wurtzite aluminum nitride, lithium–vacancy complex (Li$_\text{Al}$–V$_\text{N}$), charge 0, spin 1/2, about Cs symmetry, nucleus: Al with 3 N at 1.82 to 1.84 Å, 3.45 Å from the atom with the most spin by HSE06 (remark: the isotropic part lacks core polarization) → ²⁷Al principal hyperfine constant A$_{ii}$ (smallest in magnitude) 0.82 MHz, ²⁷Al principal hyperfine constant A$_{ii}$ (middle in magnitude) 0.92 MHz, aluminum-27 A-tensor principal value with the largest magnitude 24.4 MHz
alpha-alumina, chlorine–fluorine complex (Cl$_\text{O}$–F$_\text{O}$), charge -1, spin 1/2, about C1 symmetry, nucleus: Al with 5 O at 1.83 to 2.23 Å, 2.44 Å from the atom with the most spin by HSE06 (remark: this charge is never the stable one; the isotropic part lacks core polarization) → ²⁷Al principal hyperfine constant A$_{ii}$ (smallest in magnitude) 770 MHz, ²⁷Al principal hyperfine constant A$_{ii}$ (middle in magnitude) 771 MHz, aluminum-27 A-tensor principal value with the largest magnitude 854 MHz